{"compound": "Cs₃ZnBr₅", "space_group": "I4/mcm", "method": "r2SCAN+rVV10", "volume [Å³ per atom]": 37.7}